{"compound": "Pb6SSe5", "space_group": "C2/m, No. 12", "system": "under biaxial strain of -1% in the (100) plane", "method": "GGA-PBEsol", "remark": "without LO-TO splitting", "top zone-centre optical mode [cm^-1]": 170}
{"compound": "FeS", "space_group": "P4/nmm, No. 129", "system": "uniaxially strained by +2% along [100], zero transverse strain", "method": "rVV10", "remark": "without LO-TO splitting", "top zone-centre optical mode [cm^-1]": 384}
{"compound": "CdSr2Se3", "space_group": "Immm, No. 71", "method": "GGA-PBEsol", "remark": "without LO-TO splitting", "top zone-centre optical mode [cm^-1]": 166}
{"compound": "Sc2GaAlN4", "space_group": "I-4", "method": "MACE-MPA-0 (machine-learned potential)", "remark": "without LO-TO splitting", "top zone-centre optical mode [cm^-1]": 612}